First-principles data

Formula; Symmetry; Case; Functional; Remark; Result
MgLaPdSi2; I-4m2, no. 119; Sn_Si center, site fraction 1/10; DFT-HSE06; -; near-Fermi-level density of states (DOS, window half-width ≈ 0.4 eV) 0.211 states/eV per atom
Ni2Cu4Al9; P-3m1, no. 164; Zn_Cu center (next to 8 Al and 3 Ni), site fraction 1/12; DFT-HSE06; -; near-Fermi-level density of states (DOS, window half-width ≈ 0.4 eV) 0.187 states/eV per atom
BaMg2Zn2Ge2; R-3m, no. 166; Si_Ge center, site fraction 1/8; DFT-HSE06; doubtful; near-Fermi-level density of states (DOS, window half-width ≈ 0.4 eV) 0.199 states/eV per atom
ordered BaMg1.5Zn0.5; R-3m, no. 166; H_i^{0} center, 24-atom simulation cell; DFT-r2SCAN; -; near-Fermi-level density of states (DOS, window half-width ≈ 0.4 eV) 0.804 states/eV per atom
NaLi3B4C4; P-6m2, no. 187; -; DFT-HSE06; -; "near-Fermi-level density of states (DOS, window half-width ≈ 0.4 eV) 0.020 states/eV per atom; Voigt–Reuss–Hill shear modulus 113.9 GPa; modulus of elasticity (Hill average) 274.7 GPa; elastic stiffness coefficient c11 619.7 GPa; elastic stiffness coefficient c12 93.17 GPa; elastic stiffness coefficient c13 -5.35 GPa"
CaMgY2Au4; R-3m; Zr substituting for Ca, 1 in 4; rev-vdW-DF2; -; near-Fermi-level density of states (DOS, window half-width ≈ 0.4 eV) 0.579 states/eV per atom
Nb2WVS8; Pmm2, no. 25; Va_Nb^{0} center (site 2 of 2), 24-atom simulation cell; DFT-PBEsol; doubtful: the cell, or its vacuum, may be too small for this result; "near-Fermi-level density of states (DOS, window half-width ≈ 0.4 eV) 0.437 states/eV per atom; total spin moment per cell 0.000 μ_B"
alpha-tungsten carbide; -; -; DFT-PBEsol; -; near-Fermi-level density of states (DOS, window half-width ≈ 0.4 eV) 0.159 states/eV per atom